Simulation summary

ordered AgGaSe0.5S1.5 [C2, no. 5]
functional: G₀W₀@r²SCAN (with r²SCAN's spin-orbit coupling added)
calculated lowest direct G₀W₀ quasiparticle gap including SOC: 2.10 eV
calculated energy difference between the lowest direct and fundamental quasiparticle gaps (G₀W₀ including spin–orbit coupling): 0.00 eV

silver magnesium aluminum selenide (AgMg2AlSe4) [Pmn2_1, no. 31]
functional: G₀W₀@r²SCAN (with r²SCAN's spin-orbit coupling added)
calculated lowest direct G₀W₀ quasiparticle gap including SOC: 3.56 eV
calculated energy difference between the lowest direct and fundamental quasiparticle gaps (G₀W₀ including spin–orbit coupling): 0.00 eV

ScSbTe3 [R3m]
functional: G₀W₀@r²SCAN (with r²SCAN's spin-orbit coupling added)
calculated lowest direct G₀W₀ quasiparticle gap including SOC: 0.50 eV
calculated energy difference between the lowest direct and fundamental quasiparticle gaps (G₀W₀ including spin–orbit coupling): 0.00 eV

ordered Cd0.5Zn0.5S [P-4m2, no. 115]
functional: G₀W₀@r²SCAN (with r²SCAN's spin-orbit coupling added)
calculated lowest direct G₀W₀ quasiparticle gap including SOC: 2.85 eV
calculated energy difference between the lowest direct and fundamental quasiparticle gaps (G₀W₀ including spin–orbit coupling): 0.00 eV